Simulation summary

r2SCAN+rVV10 gives the reaction Hf(Me2amd)2* + F* + H(Me2amd)(g) → Hf(Me2amd)3* + HF(g) (Me2amd = N,N'-dimethylacetamidinate) at the added Hf atom (originally bonded to 6 F) on (100) surface of HfF4 with one extra HfF4 unit (in-plane supercell area: 1.52 nm2) (remark: not checked against measurements; a state may be metastable) an energy change on ligand uptake of 0.36 eV.